compound; symmetry; functional; result
BeZnGe2As4; C2; DFT (r2SCAN); energy of formation -0.2 eV/atom
AgCu7; I4/mmm; EAM (force field); bulk modulus 142 GPa